Simulation summary

Within r²SCAN+rVV10, the reaction NH3(g) → NH2* + H* (dissociative adsorption) at the two atoms of one dimer (bare C and bare C) on otherwise H-saturated diamond(001)-2×1 slab (1.01 nm² surface cell) is found to have a net charge of the reacting N atom from Bader analysis of the transition state of -1.00 e and a net charge of the reacting H atom from Bader analysis of the transition state of 0.42 e. Within r²SCAN+rVV10, the reaction CH3(g) + H* → CH4(g) (abstraction by a radical) at a surface N atom on AlN(000-1) covered with H (3/4-monolayer H on the top-layer atoms, 1.00 nm² in-plane cell) (remark: charges from the smooth valence density) is found to have an atoms-in-molecules (Bader) charge on the reacting nitrogen in the activated complex of -1.86 e, an atoms-in-molecules (Bader) charge on the reacting hydrogen in the activated complex of 0.25 e and an atoms-in-molecules (Bader) charge on the reacting carbon in the activated complex of -0.10 e.